Calculated properties

Within PBEsol, a single Ru adatom at an A step (with a square microfacet), with Zn in every third site of its edge, of Ru(0001) (remark: the same calculation in r2SCAN+rVV10 missed its lab check on barriers; the adatom is metastable, as it's lower once it enters or rearranges the surface; a lower route may have been missed; the added element's arrangement is assumed) is found to have a hopping barrier on the upper terrace of 0.851 eV and a barrier for descending the step by a hop, from its upper edge of 1.069 eV.